According to r²SCAN, from the elastic constants, trigonal Al$_2$WO$_6$ (aluminum tungsten oxide) (P-31m) has a polycrystalline P-wave velocity V$_P$ of 8.87 km s⁻¹, a polycrystalline transverse sound velocity of 5.32 km s⁻¹ and a Θ$_D$ (elastic) of 829 K.

At the r²SCAN+rVV10 level, MgNiFeSnSe4 (P63mc) shows an E$_{form}$ of -0.56 eV/atom.

According to r2SCAN meta-GGA, Mn2MoIn (Fm-3m) has an atomic volume of 16.2 Å³/atom.

At the r2SCAN meta-GGA level, GaVO2 (R-3m) shows a maximum magnetic moment on an individual atom of 1.34 μ_B, a magnetisation μ$_{0M}$ of 0.00 T, a magnitude of the spin polarisation of the Fermi-level density of states of 0.00 % and a FM stabilisation energy against the most favourable competing order of -26 meV per magnetic atom.